DFT (PBEsol) predicts that NiTi (P31m, no. 157) (under 2 GPa pressure) has a cell length a of 7.138 angstrom, a lattice parameter c of 5.259 angstrom, a crystallographic density Dx of 6.863 g cm⁻³, a mean nearest-neighbor separation of 2.451 angstrom, a shortest Ni–neighbor distance in the first coordination shell of 2.406 angstrom and a maximum distance from Ni to its first-shell neighbors of 2.853 angstrom. Experiment gives NiTi (phase not stated) at ambient pressure a density of 6.45 g/cm³ (55-Nitinol, near-equiatomic). DFT (r2SCAN) gives Ge4NbRu5 (P4/mmm, no. 123) a cell length a of 3.004 angstrom, a lattice parameter c of 15.52 angstrom, a crystallographic density Dx of 10.54 g cm⁻³ and a mean nearest-neighbor separation of 2.598 angstrom. DFT (r2SCAN) gives MoNb6Pd (I4/mmm, no. 139) ((110) biaxial strain, ε = -1%) a cell length a of 4.599 angstrom, a lattice parameter c of 12.97 angstrom, a crystallographic density Dx of 9.204 g cm⁻³, a mean nearest-neighbor separation of 2.803 angstrom, a shortest Pd–neighbor distance in the first coordination shell of 2.803 angstrom and a maximum distance from Pd to its first-shell neighbors of 2.803 angstrom. DFT (r2SCAN) predicts that Nb2Pd3Pt (Pmm2, no. 25) ((100) biaxial strain, ε = -1.5%) has a cell length a of 2.872 angstrom, a cell length b of 3.879 angstrom, a lattice parameter c of 8.318 angstrom, a crystallographic density Dx of 12.54 g cm⁻³, a mean nearest-neighbor separation of 2.758 angstrom and a shortest Pt–neighbor distance in the first coordination shell of 2.772 angstrom.